Computed values

Calculations on CdNa₆Br₂Cl₆ (Fm-3m) with r2SCAN+rVV10 yield a formation energy from the elements of -1.90 eV per atom.
Calculations on Gd2O2(CO3) (Cmcm) with r²SCAN yield a formation energy from the elements of -2.99 eV per atom.
With r²SCAN, we obtain for AuNi₉Fe₂ (P4/mmm) a formation energy from the elements of -0.05 eV per atom.
With r²SCAN, we obtain for ZnIr₂Sc₃ (Cmmm) a formation energy from the elements of -0.90 eV per atom.
With r2SCAN+rVV10, we obtain for ScSAt (Pmmn) a formation energy from the elements of -1.76 eV per atom.
Calculations on Y₃La₄CaTe₈ (R-3m) with r2SCAN+rVV10 yield a formation energy from the elements of -1.73 eV per atom.
Calculations on Ca₄FeAl₅Si₆O₂₆H₂ (Pm) with r2SCAN+U yield a formation energy from the elements of -3.11 eV per atom.
With r²SCAN, we obtain for CoY₂Si₂ (C2/m) a formation energy from the elements of -0.77 eV per atom.
Calculations on Ni₃Sr₂F₁₀ (C2/m) with r2SCAN+U yield a formation energy from the elements of -3.06 eV per atom.
Calculations on VNaFr₂F₆ (C2/m) with r2SCAN+U yield a formation energy from the elements of -3.14 eV per atom.
With r²SCAN, we obtain for Ga₄Rh₅Ge (P4/mmm) a formation energy from the elements of -0.63 eV per atom.
Calculations on Mn₄MoSiC (Cmc2₁) with r²SCAN yield a formation energy from the elements of -0.20 eV per atom.
Calculations on Zn₉Ir₄Ti₁₁ (Cmmm) with r²SCAN yield a formation energy from the elements of -0.48 eV per atom.
With r²SCAN, we obtain for Pr8C8Cl5 (P21/c) a formation energy from the elements of -1.18 eV per atom.
Calculations on AlCu (Cm) with r²SCAN yield a formation energy from the elements of -0.17 eV per atom. Experimentally, AlCu (η2, C2/m) has a formation enthalpy of -39.9 kJ/mol.
With r²SCAN, we obtain for Zn₂Pd₂ZrMg (P-3m1) a formation energy from the elements of -0.49 eV per atom.
Calculations on Fr₂SeO₃ (P-3m1) with r2SCAN+rVV10 yield a formation energy from the elements of -1.58 eV per atom.
With r²SCAN, we obtain for Sr2Ti6O11N2 (Cm) a formation energy from the elements of -3.08 eV per atom.
Calculations on K3WCl2F6 (P-3m1) with r2SCAN+U yield a formation energy from the elements of -2.68 eV per atom.
Calculations on Mg4Rh2GaAl (P-6m2) with r²SCAN yield a formation energy from the elements of -0.50 eV per atom.
Calculations on TcI₂Cl₂ (Immm) with r2SCAN+rVV10 yield a formation energy from the elements of -0.62 eV per atom.
Calculations on AuPt₄Sr₂Sb₃ (P-4m2) with r²SCAN yield a formation energy from the elements of -0.80 eV per atom.
With r²SCAN, we obtain for AlNi₄Ge (Pmc2₁) a formation energy from the elements of -0.39 eV per atom.
With r²SCAN, we obtain for GdLaN₂ (R-3m) a formation energy from the elements of -1.62 eV per atom.
With r2SCAN+rVV10, we obtain for InNdBa₃S₆ (R-3c) a formation energy from the elements of -2.13 eV per atom.
Calculations on YNaK₂Br₆ (P2₁/c) with r2SCAN+rVV10 yield a formation energy from the elements of -2.04 eV per atom.
Calculations on CoGe (C2/m) with r²SCAN yield a formation energy from the elements of 0.07 eV per atom.
With r²SCAN, we obtain for PdTi₃C (Cmcm) a formation energy from the elements of -0.69 eV per atom.
Calculations on TiGeSi (C2/c) with r²SCAN yield a formation energy from the elements of -0.43 eV per atom.
Calculations on U₃FeNa₄N₈ (C2/m) with r²SCAN yield a formation energy from the elements of -0.95 eV per atom.
Calculations on Rb₇O₂Br₃ (I4/mmm) with r2SCAN+rVV10 yield a formation energy from the elements of -1.55 eV per atom.
With r²SCAN, we obtain for Ca4Cu (C2/m) a formation energy from the elements of 0.00 eV per atom.